DFT results

crystal & space group & theory & remark & incompressibility [GPa] & expt. \\
\hline
Mg2TeS & Cm & DFT (LDA) & - & 40 & - \\
AgCd₂AlTe₄ & I4̄2m, No. 121 & DFT-PBEsol & - & 45 & - \\
Sc₄HfRu & P4/mmm, No. 123 & DFT-PBEsol & - & 77 & - \\
Sc₃ZnGa₃Ge₂ & P6̄2m, No. 189 & PET-OMat-S (machine-learned potential) & - & 78 & - \\
Ge₇C & P4̄3m, No. 215 & DFT-PBEsol & - & 84 & - \\
Hf₃ZrMn₂GaSb₂ & Amm2, No. 38 & DFT-PBEsol & not the ground state & 100 & - \\
ordered Ba₀.₅Ca₀.₅As & P6̄m2, No. 187 & DFT-PBEsol & - & 43 & - \\
Ag₈In & I4/mmm, No. 139 & SevenNet-0 (machine-learned potential) & - & 87 & - \\
Sc5Rh4Sn & P4/mmm & DFT-PBEsol & - & 121 & - \\
Cd₂Al₈Sb₂AsP₅Se₂ & Pm, No. 6 & PET-OMAD-S (machine-learned potential) & - & 66 & - \\
Cu₃AgCd₂Ge₂Te₈ & C2, No. 5 & PET-MAD-S 1.6+D3(BJ) (machine-learned potential) & - & 50 & - \\
Fe₄Pd₃Pt₂ & Imm2, No. 44 & MACE-MPA-0 (machine-learned potential) & - & 179 & - \\
BaMgAl2 & C2/m & DFT-PBEsol & - & 36 & - \\
Ti4Ru3Ag & Fmmm & PET-OMat-S (machine-learned potential) & - & 177 & - \\
tin disulfide (SnS₂) & P4₂/nmc, No. 137 & r2SCAN+D3(BJ) & - & 28 & SnS2 (P-3m1): bulk modulus = 27.9 GPa \\
Sr₃STeSe & P2/m, No. 10 & SevenNet-0 (machine-learned potential) & - & 39 & - \\